DFT results

When CaMg2Bi2 (space group P-3m1) (-0.5% biaxial strain in the (0001) plane) is calculated with PET-OMAD-S (machine-learned potential), the E<sub>strain</sub> is 0.367 meV per atom and the mean biaxial stress (tension positive) is -0.406 GPa.

We ran PET-OMAD-S (machine-learned potential) on Nb<sub>6</sub>PtPd (space group #123) (biaxially strained by -0.5% in the (110) plane) and found that its E<sub>strain</sub> is 0.635 meV per atom and its mean biaxial stress (tension positive) is -1.183 GPa.

We ran MACE-MPA-0 (machine-learned potential) on CoPtPd<sub>2</sub>Si<sub>4</sub> (space group #6) (ε_[010] = +2%, uniaxial) and found that its E<sub>strain</sub> is 1.432 meV per atom and its stress along the uniaxial loading direction (positive for tension) is 1.630 GPa.

We ran MACE-MPA-0 (machine-learned potential) on TiVO<sub>4</sub> (space group #26) (biaxially strained by +2% in the (001) plane) and found that its E<sub>strain</sub> is 3.425 meV per atom and its mean biaxial stress (tension positive) is 2.521 GPa.

We ran PET-OMat-S+D3(BJ) (machine-learned potential) on Y<sub>3</sub>InN<sub>4</sub> (space group #166) (biaxially strained by -2.4% in the (0001) plane) and found that its E<sub>strain</sub> is 18.85 meV per atom and its mean biaxial stress (tension positive) is -9.315 GPa.

When rhombohedral antimony (space group #166) (ε_[11-20] = +0.5%, uniaxial) is calculated with DFT-PBE, the E<sub>strain</sub> is 0.155 meV per atom and the stress along the uniaxial loading direction (positive for tension) is 0.303 GPa.

We ran PET-MAD-S 1.6 (machine-learned potential) on Ba<sub>3</sub>Sn<sub>2</sub> (space group #96) (ε_[001] = -1%, uniaxial) and found that its E<sub>strain</sub> is 0.598 meV per atom and its stress along the uniaxial loading direction (positive for tension) is -0.486 GPa.

When Zn<sub>7</sub>S<sub>4</sub>Se<sub>3</sub> (space group #160) (+2.4% biaxial strain parallel to (0001), zero out-of-plane strain) is calculated with Stillinger-Weber (force field), the E<sub>strain</sub> is 13.63 meV per atom and the mean biaxial stress (tension positive) is 4.149 GPa.

We ran PET-OMAD-S+D3(BJ) (machine-learned potential) on Ga<sub>5</sub>AlN<sub>6</sub> (space group #8) (biaxially strained by -1.5% in the (001) plane) and found that its E<sub>strain</sub> is 5.498 meV per atom and its mean biaxial stress (tension positive) is -5.417 GPa.

We ran MACE-MPA-0 (machine-learned potential) on PtSn<sub>4</sub> (space group #68) (biaxially strained by +0.75% in the (001) plane) and found that its E<sub>strain</sub> is 0.898 meV per atom and its mean biaxial stress (tension positive) is 0.756 GPa.

When HfZrO4 (space group P-4m2) (+1.6% biaxial strain in the (001) plane) is calculated with SevenNet-0+D3(BJ) (machine-learned potential), the E<sub>strain</sub> is 9.524 meV per atom and the mean biaxial stress (tension positive) is 8.420 GPa.

We ran DFT-PBE on SnGeO<sub>4</sub> (space group #65) (ε_[100] = +0.5%, uniaxial) and found that its E<sub>strain</sub> is 0.210 meV per atom and its stress along the uniaxial loading direction (positive for tension) is 1.537 GPa.

We ran PET-OMat-S (machine-learned potential) on B31 nickel monosilicide (+1.6% biaxial strain parallel to (001), zero out-of-plane strain) and found that its E<sub>strain</sub> is 7.121 meV per atom and its mean biaxial stress (tension positive) is 5.554 GPa.

When L12 MnNi3 (space group Pm-3m) (+1% biaxial strain in the (111) plane) is calculated with DFT-PBE (remark: doubtful: it includes the strain energy of another functional's geometry), the E<sub>strain</sub> is -7.216 meV per atom.

We ran PET-OMat-S (machine-learned potential) on Ruddlesden–Popper Sr<sub>3</sub>Ti<sub>2</sub>O<sub>7</sub> (space group #139) (ε_[110] = -1.6%, uniaxial) and found that its E<sub>strain</sub> is 2.353 meV per atom and its stress along the uniaxial loading direction (positive for tension) is -3.567 GPa.

When Be<sub>3</sub>ZnO<sub>4</sub> (space group #38) (+2.25% axial strain along [010] at fixed cross-section) is calculated with MACE-MPA-0 (machine-learned potential), the E<sub>strain</sub> is 3.424 meV per atom and the stress along the uniaxial loading direction (positive for tension) is 5.587 GPa.